Calculated properties

Task: estimate the HSE06 result for Zn on B's site in BN (space group F-43m) (charge +1, spin 1, about C3v symmetry, nucleus: B with 4 N at 1.54 to 1.57 Å, 1.54 Å from the atom with the most spin, mean of 6 alike).
Answer: ¹¹B quadrupolar coupling constant C_Q 0.30 MHz, nuclear quadrupole coupling asymmetry η 0.76, integrated spin magnetization in the atom's Voronoi volume 0.000 electrons, s-orbital spin population in the atom's PAW sphere -0.003 electrons and p-projected spin magnetization within the atom's PAW sphere -0.003 electrons